When interstitial H next to interstitial O in bixbyite In2O3 [Ia-3] (net spin 1 μB at charge +2 and 0 μB at charge +1, in a metastable form at charge +1) is calculated with DD-r²SCAN (remark: the pair isn't bound at some charges), the ε(2+/+) − E_v is 1.11 eV and the E_c − ε(2+/+) is 2.41 eV. When the sulfur vacancy (V_S) in zinc-blende ZnS [F-43m, no. 216] (total magnetization (μB): 1 for q = +1, 0 for q = 0) is calculated with HSE06 (remark: one charge is never the lowest (negative U)), the ε(+/0) − E_v is 1.22 eV and the E_c − ε(+/0) is 2.16 eV. We ran HSE06 on iron substituting for silicon (Fe_Si) in 3C-SiC [F-43m, no. 216] (total magnetization (μB): 4 for q = 0, 5 for q = -1) and found that its ε(0/−) − E_v is 0.97 eV and its E_c − ε(0/−) is 1.26 eV. When Re on Zr's site in ZrSiO4 [I41/amd] is calculated with DD-RSH-CAM (remark: spin-orbit coupling matters here, and is left out; less sure for a partly filled d or f shell), the ε(0/−) − E_v is 5.82 eV and the E_c − ε(0/−) is 2.18 eV.